wolframite-type MnMoO4 in P2/c by r2SCAN0 (remark: not the ground state) => magnetic moment 0.83 μB/atom
Fe3Pt4Ni in I4/mmm, no. 139 by rVV10 => magnetic moment 1.39 μB/atom
HfTiBr3Cl3 in P31m, 1 + 1 superlattice by rev-vdW-DF2 (remark: doubtful: the k-mesh, or the interpolation on it, may be too coarse) => magnetic moment 0.07 μB/atom
MnCo2Ga4 in P4/mmm, no. 123 by DFT (PBEsol) => magnetic moment 0.23 μB/atom
LaSmMn2Ga2 in P4mm, no. 99, periodic 1/1 multilayer by MVS => magnetic moment 2.27 μB/atom
YErPd2As2P2 in P4mm, 1 + 1 superlattice by PBEsol+U => magnetic moment 0.37 μB/atom
MnCoFe2Al8 in P4/mmm, 1 + 1 superlattice by hybrid DFT (HSE06) => magnetic moment 0.14 μB/atom
Fe3Pt in Pmmn by DFT (r2SCAN) => magnetic moment 2.20 μB/atom [expt.: Fe3Pt (Cu3Au (L1_2) type, ordered, Pm-3m): saturation moment per atom = 2.2 μB (extrapolated to 0 K, magnetization)]
CrSCl, two-dimensional (2D) nanosheet, parallel-stacked bilayer, Cl on top of Cr by HISS => magnetic moment 1.00 μB/atom
KErO2 in R-3m by hybrid DFT (HSE06) => magnetic moment 0.75 μB/atom
Co10CuPd in P-6m2, no. 187, periodic 1/1 multilayer by mBEEF => magnetic moment 1.49 μB/atom
HfFeIr2Co2Al2 in P-4m2, no. 115 by DFT (PBEsol) => magnetic moment 0.70 μB/atom